With r²SCAN on HSE06 geometries, we obtain for the vacancy-nitrogen pair (VGa–NAs) in zincblende AsGa [F-43m] (charge -2, spin 1/2, about C1 symmetry, nucleus: As with 3 Ga at 2.44 to 2.47 Å, with the most spin) a quadrupole coupling eQVzz/h of ⁷⁵As of 46.0 MHz and a net spin on the atom (in its Voronoi cell) of 0.282 electrons. With a collision-limit estimate on PBE0-D3(BJ), we obtain for the gas-phase reaction [Mg(OiPr)2]2 → 2 Mg(OiPr)2 (remark: not checked against measurements) a log10 of an upper bound on the high-pressure rate constant in s⁻¹ (200 °C) of -11.7, a log10 of an upper bound on the high-pressure rate constant in s⁻¹ (300 °C) of -6.0 and a log10 of an upper bound on the high-pressure rate constant in s⁻¹ (400 °C) of -2.0. Calculations on an O atom (neighbours Ga at 1.86 Å (which has 5 O), Ga at 1.89 Å (5 O), Zn at 1.98 Å (5 O); 3.01 Å from the defect) at interstitial H (charge -1; as H on metal; nearest metals Ga at 1.6 Å, Ga at 2.4 Å, Ga at 2.9 Å, Ga at 3.0 Å and Zn at 3.1 Å) in amorphous Ga-Zn-O with Ga:Zn = 5:1 with LAK on r²SCAN geometries (remark: such values missed their lab check; a learned potential made the glass; usually not the lowest form at this charge) yield a quadrupole coupling C_Q of ¹⁷O of -2.70 MHz and a field-gradient asymmetry η of 0.62. Calculations on dissociative electron attachment to gas-phase IrF$_{3}$(NH$_{2}$) producing IrF$_{3}$⁻ and NH$_{2}$ with CCSD(T)//ωB97X-D3(BJ) (remark: not checked against measurements; a ground state's spin is unsure) yield a thermochemical threshold energy at 0 K of 0.09 eV. Calculations on the Cl⁻ + ZrCl$_{2}$(OAc)⁺ ion-pair channel of gas-phase ZrCl$_{3}$(OAc) under electron impact with PBE0-D3(BJ)//ωB97X-D3(BJ) (remark: not checked against measurements) yield a thermochemical threshold energy at 0 K of 7.84 eV. Calculations on O_i at the (101) twin boundary in TiSi$_{2}$ (C54) (solute loading 1.24 atoms nm⁻², a the shortest axis, c the longest) with r²SCAN + Landauer transport (remark: this method missed its lab check on pure metals' clean boundaries; may not be converged) yield a specific resistance added to the clean boundary's of 0.11 fΩ m², a specific resistance of 1.09 fΩ m², a mean electron reflection probability of 41.3 % and a Landauer conductance per area of 0.3779 ×10¹⁵ S/m². Calculations on an inhibitor layer of methoxytrimethylsilane (bound by SiMe3(OMe) → SiC4H11O* + ½ H2) on clean Cu(111) (1.48 nm² of surface per supercell) with RPBE//r²SCAN+rVV10 (remark: r2SCAN+rVV10 missed its lab check on layers' densities and losses; the full layer is bonded otherwise than a lone molecule; the full layer is unfavourable at 200 °C and 100 Pa; this layer may not form) yield a saturation coverage (until sites run out or further molecules gain over 0.5 eV less than the first) of 2.7 molecules per nm². With RPBE, we obtain for the Σ11 (113) twin boundary in B20 CoSi (remark: not checked against measurements) a grain boundary energy of 1.031 J/m². With LAK + Boltzmann transport with a constant mean free path, we obtain for B$_{2}$Ir$_{5}$Mg$_{2}$Zn [P4/mbm] (structure optimized with r2SCAN) (remark: not checked against measurements) a transverse orbital magnetoresistance Δρ/ρ (averaged over three axes, with field times mean free path at 100 T nm) of 5.4 %, a transverse orbital magnetoresistance Δρ/ρ (averaged over three axes, with field times mean free path at 1000 T nm) of 130 %, a longitudinal orbital magnetoresistance Δρ/ρ (averaged over three axes, with field times mean free path at 100 T nm) of 4.4 % and a longitudinal orbital magnetoresistance Δρ/ρ (averaged over three axes, with field times mean free path at 1000 T nm) of 75 %. With r²SCAN ΔSCF, we obtain for an In atom (with a share of the trapped electrons; neighbours O at 2.15, 2.21, 2.22, 2.28 and 2.59 Å; nearest metal In at 2.96 Å; 1.9 Å from the defect) at an O vacancy (charge 0; the missing O was bonded to 2 In and 1 Zn; nearest metals In at 1.8 Å, In at 1.9 Å, Zn at 2.0 Å, Ga at 3.0 Å and Zn at 3.4 Å) in amorphous InGaZnO4 (cooled at 3 K/ps) (remark: not checked against measurements; a learned potential made the glass) a core-level In 3d binding-energy shift (relative to its element's mean in the defect-free film) of -0.10 eV. Calculations on the band of the C-C stretch of CH bonded to two C and Hf (2 modes per cell) at the reacting site after the step Si-H* + HfCp(NMe2)3 → Si-Hf(C5H5)(NMe2)2* + HNMe2 on hydrogen-terminated silicon (100)-(2×1) with one hydrogen atom at each end of every dimer (computational cell 1.2 nm² in area) with PBEsol (remark: not checked against measurements; the product may have lower forms; rough, from few k-points) yield an infrared intensity (per cell, summed over both in-plane directions) of 7.7 km/mol. With LAK ΔSCF on r²SCAN geometries, we obtain for an In atom (with a share of the trapped electrons; neighbours O at 2.12, 2.16, 2.18 and 2.57 Å; nearest metal Zn at 2.93 Å; 1.77 Å from the defect) at an O vacancy (charge 0; the missing O was bonded to 2 In and 2 Zn; nearest metals In at 1.8 Å, Zn at 2.0 Å, Zn at 2.1 Å, In at 2.4 Å and Zn at 3.2 Å) in amorphous In-Ga-Zn oxide (In:Ga:Zn = 3:1:1) (remark: not checked against measurements; a learned potential made the glass) a core-level In 3d binding-energy shift (relative to its element's mean in the defect-free film) of -0.52 eV. Calculations on gaseous SiH(OMe)⁻ (doublet, anion of: hydrido(methoxo)silicon) with ωB97X-D3(BJ) yield a Si-H distance (center to ligand) of 1.562 Å, a Si-O distance of 1.741 Å and a H-Si-O angle of 96 degrees. With r²SCAN + T-matrix and Boltzmann transport, we obtain for Ta on Sn's site in rutile SnO2 [P42/mnm] (charge +1, no free-carrier scattering, 1e20 defects/cm³) (remark: this method missed its lab check on dopants that give free carriers; the defect's scattering is probably a little low) a mean phonon-defect scattering rate from the force-constant change alone (1.5 THz) of 0.27 ns⁻¹, a mean phonon-defect scattering rate from the force-constant change alone (2 THz) of 1.2 ns⁻¹, a mean phonon-defect scattering rate from the force-constant change alone (3 THz) of 45 ns⁻¹, a mean phonon-defect scattering rate from the force-constant change alone (4 THz) of 28 ns⁻¹, a mean phonon-defect scattering rate from the force-constant change alone (6 THz) of 19 ns⁻¹ and a mean phonon-defect scattering rate from the force-constant change alone (8 THz) of 67 ns⁻¹. With HSE06 ΔSCF on r²SCAN geometries, we obtain for the vacancy-carbon pair (VO–CO) in α-Al$_{2}$O$_{3}$ [R-3c] (charge 0, atom: Al with 4 O at 1.80 to 2.15 Å and 1 C at 1.87 Å, 1.9 Å from the defect) (remark: such values missed their lab check, which had only other elements) a core-level Al 2p binding-energy shift (relative to the perfect crystal) of -1.35 eV. Calculations on the gas-phase dissociation Bi(vinyl)2⁻ → Bi(vinyl) + C2H3⁻ with ωB97M-V//ωB97X-D3(BJ) (remark: not checked against measurements) yield a dissociation energy at 0 K of 2.76 eV.